DFT results

Zn5Al2S8 (C2, monoclinic), element: S
functional: DFT (r2SCAN)
avg. screening shift (S 2p3/2): 0.92 eV